FrCsAt2 [P4/mmm, no. 123], (001) in-plane biaxial strain of -1.6% by PET-MAD-S 1.6 (machine-learned potential) -> cell volume per atom 57.3 A^3/atom
V2MnIr3 [P4/mmm, no. 123] by DFT-HSE06 (remark: doubtful) -> cell volume per atom 14.1 A^3/atom
AgGaSnO4 [I-4, no. 82] by DFT-r2SCAN (remark: doubtful) -> mh* (harmonic average over directions) 3.035 m_e
ordered Ba0.6Sr0.2Ca0.2O [Cm, no. 8] by HSEsol+SOC (remark: doubtful: the cell and its end members may not have kept one structure) -> energy relative to the composition-weighted average of Sr4CaO5 and Ba4CaO5 in their I4/m forms 15.24 meV/atom
CsVOCl4 [C2, no. 5] by PET-OMAD-S (machine-learned potential) -> cell volume per atom 27.0 A^3/atom
CaMg3O2S2 [C2, no. 5] by DFT-PBEsol (remark: without LO-TO splitting) -> top zone-centre optical mode 543 cm^-1
CaScZnGa [F-43m, no. 216] by MACE-MPA-0 (machine-learned potential) (remark: without LO-TO splitting) -> top zone-centre optical mode 206 cm^-1
Li2GaRhO4 [P2/m, no. 10], constrained to the Li2InRhO4 lattice by r²SCAN+D3(BJ)-ATM -> average high-frequency dielectric constant 4.775, mean long-wavelength refractive index 2.185
Cs2MoOBr5 [I4mm], -1.5% biaxial strain in the (001) plane by DFT-HSE06 -> cell volume per atom 35.6 A^3/atom
cubic MnZrF6 [Fm-3m, no. 225] by DFT-HSE06 -> unit cell dimension a 8.254 angstrom, ρ_calc 3.073 g/cm³, average nearest-neighbor distance 2.022 angstrom, shortest bond length from F to its first coordination sphere 2.009 angstrom, maximum first-shell F–neighbour separation r_max 2.118 angstrom; vs experimental value: a = 8.17 Å (cubic, ordered ReO3 type, X-ray powder diffraction), density = 3.177 g/cm³ (cubic, ordered ReO3 type, X-ray density)
SrAgBi [I4_1md, no. 109], 1 GPa by DFT-r2SCAN -> (V − V0)/V0 -2.300 %
CaAl2As2 [R-3m, no. 166] by DFT-PBEsol -> lowest q = 0 optical phonon frequency ν_opt (minus sign if imaginary) 87.74 cm^-1, orientation-averaged phonon thermal conductivity at 300 K 12.09 W/m-K, phonon thermal conductivity κph in the plane normal to c at 300 K 12.68 W/m-K, c-axis κ_lat at 300 K 10.93 W/m-K, directionally averaged lattice thermal conductivity at 300 K without isotope scattering 12.14 W/m-K
AgGaSi5 [P4/mmm, no. 123] by HISS+SOC -> calculated electronic band gap 0.00 eV
Mg3S2Se [Immm, no. 71] by rVV10 -> E_f -1.47 eV/atom
KRhSe2 [R-3m, no. 166] by MN15 -> calculated minimum vertical band gap 3.394 eV
La2CoRh2Ni [C2/m, no. 12], +1.6% [010] uniaxial strain, lateral dimensions fixed by DFT-r2SCAN (remark: without LO-TO splitting) -> top zone-centre optical mode 225 cm^-1
Li2SnGeSe3S [Cm] by DFT-HSE06 (remark: doubtful: the cell and its end members may not have kept one structure) -> energy relative to the composition-weighted average of Li2SnGeS4 and Li2SnGeSe4 in their Cm forms -0.508 meV/atom
HfZrO4 [C2/m] by HSE06+BSE -> ground-state direct-exciton binding energy 0.562 eV, optical gap (lowest bright exciton) 5.452 eV, refractive index at 589 nm including excitonic effects 2.082
HfSnGe2O8 [Imm2, no. 44] by DFT-HSE06 -> calculated minimum vertical band gap 3.475 eV
VPdGa2 [P4/mmm, no. 123], constrained to the VNiGa2 lattice by DFT-HSE06 -> electronic density of states near the Fermi level (within about 0.2 eV) 0.366 states/eV per atom, mean Fermi velocity ⟨vF⟩ 5.312 10⁵ m/s
Sc6AlSn [P4/mmm, no. 123] by DFT-r2SCAN -> E_f -0.36 eV/atom
TiZrTaSe6 [P3m1] by rVV10 -> lowest q = 0 optical phonon frequency ν_opt (minus sign if imaginary) 21.39 cm^-1
Ga7AlN5As3 [P3m1], -4.5% biaxial strain in the (0001) plane, other dimensions held by SOGGA -> electronic density of states near the Fermi level (within about 0.4 eV) 0.119 states/eV per atom, strain energy 58.62 meV/atom, mean in-plane stress σ∥ (positive = tensile) -15.38 GPa
Rb2SeI6 [Fm-3m, no. 225] by DFT (LDA) (remark: doubtful: it includes the strain energy of another functional's geometry) -> E_f -1.02 eV/atom
Y4CNS2 [P2/m, no. 10] by OFR2 -> cell volume per atom 17.9 A^3/atom
PtGe2 [Pnnm, no. 58], +3.6% axial strain in the [001] direction by DFT-r2SCAN -> maximum first-shell Ge–neighbour separation r_max 2.536 angstrom, avg. transverse strain εT -0.937 %
ZnSnBi2 [I-42d, no. 122], -1.5% axial strain in the [001] direction by DFT-r2SCAN -> lowest q = 0 optical phonon frequency ν_opt (minus sign if imaginary) 29.63 cm^-1
RhAsSe [P213], at 10 GPa by DD-RSH-CAM -> calculated electronic band gap 1.51 eV
NiCo2SiGe [P-6m2, no. 187], 12 GPa by DFT-PBEsol -> intrinsic resistivity at 300 K 12.6 μΩ cm
ordered In0.25Al0.75N [Pmm2, no. 25] by HISS -> calculated minimum vertical band gap 4.090 eV
SrMg2Ti2O7 [Imm2, no. 44] by DFT-HSE06 -> calculated electronic band gap 3.76 eV
2H-Si0.5Ge0.5 by DFT-PBEsol -> calculated electronic band gap 0.34 eV; vs experimental value: Si0.5Ge0.5 (alloy, amorphous): optical gap = 1.45 eV (film, hydrogenated a-Si,Ge:H, about 50 at.% Ge, glow discharge, Tauc plot)